DFT results

PBEsol on HSE06 geometries predicts that As on O's site in beta-Ga2O3 (C2/m) (charge +2, spin 1/2, on the O site with 3 Ga at a mean 1.91 Å, about C1 symmetry, nucleus: Ga with 3 O at 1.80 to 1.84 Å and 1 As at 2.31 Å, 2.31 Å from the atom with the most spin) (remark: this charge is never the stable one; the isotropic part lacks core polarization) has an isotropic hyperfine parameter a(⁶⁹Ga) of -40.9 MHz and an anisotropic part (A∥ − a_iso)/2 of the ⁶⁹Ga hyperfine interaction of 1.53 MHz. ωB97M-V/SMD//B3LYP-D4 with 12 explicit outer waters gives the monocation [Sr(NO₃)(H₂O)₈]⁺ in water solution (capped square antiprismatic, singlet, ligand bound by 1 O; ligand, in any protonation state: nitrate) a Σq_IAO(outer H2O) of 0.30 e.